Computed values

We ran r²SCAN on the (100) ZrTaC2 surface (I41/amd, no. 141) and found that its work function φ is 3.24 eV. When ordered CdTe0.75S0.25 (P3m1, no. 156) is calculated with r²SCAN+rVV10, the calculated electronic band gap is 0.69 eV. When SrP (P-62m) is calculated with phonons at Γ and the response to a field (r²SCAN), the relative permittivity εr (static, AMSET input) is 11.3 and the effective polar optical phonon energy is 31 meV. We ran r²SCAN on the (110) Li2Pd3B surface (P4332, no. 212) and found that its work function φ is 3.59 eV. When the (101) LaMg4Ni surface (Pmma, no. 51) (non-spin-polarized) is calculated with r²SCAN, the surface energy γ is 0.91 J/m2. We ran r²SCAN on anosovite-type Ta3N5 and found that its r2SCAN high-frequency relative permittivity is 9.41. We ran r²SCAN on Zr6N (P-31m) and found that its ħω_p (r²SCAN) is 2.47 eV, its electrical resistivity of a square nanowire 8 nm wide at 300 K (r2SCAN) is 100.4 μΩ·cm, its ρph(77 K) from Ziman's formula with r2SCAN is 13.98 μΩ·cm, its electron momentum relaxation time at 300 K (Drude model) is 8.9 fs, its phonon-limited temperature coefficient of resistivity α (r2SCAN, 300 K) is 0.364 % per K and its resistivity anisotropy ρ_max/ρ_min (r2SCAN) is 1.24. We ran r²SCAN+rVV10 on Sc5SbSe4 (R-3m, no. 166) and found that its ΔHf is -1.69 eV/atom.